We ran r²SCAN on FeNi<sub>3</sub> [I4/mmm] and found that its color coordinate L* is 86, its colour parameter a* is -1, its CIELAB b* is 0.00 and its C* is 1. We ran r²SCAN on Pd<sub>2</sub>Cu<sub>9</sub>Au [P4/mmm] and found that its color coordinate L* is 84, its colour parameter a* is 2, its CIELAB b* is 7 and its C* is 7. When BaPt2In [R-3m] is calculated with r²SCAN, the color coordinate L* is 76, the colour parameter a* is -1, the CIELAB b* is 11 and the C* is 11. We ran r²SCAN on BaAu<sub>6</sub>Si<sub>2</sub> [P4/mmm] and found that its color coordinate L* is 81, its colour parameter a* is -2, its CIELAB b* is -3 and its C* is 3. When La<sub>2</sub>Ru<sub>2</sub>Ge<sub>2</sub>C [C2/m] is calculated with r²SCAN, the color coordinate L* is 73, the colour parameter a* is -1, the CIELAB b* is 3 and the C* is 3. We ran r²SCAN+rVV10 on LaPd<sub>4</sub>Bi<sub>4</sub> [I4/m] and found that its color coordinate L* is 77, its colour parameter a* is 1, its CIELAB b* is 1 and its C* is 2. When orthorhombic Ag2AuTe3 [Immm] is calculated with r²SCAN, the color coordinate L* is 67, the colour parameter a* is 38, the CIELAB b* is 2 and the C* is 38. We ran r²SCAN on CaLaPt<sub>4</sub>In<sub>2</sub> [P-6m2] and found that its color coordinate L* is 76, its colour parameter a* is 2, its CIELAB b* is 2 and its C* is 3.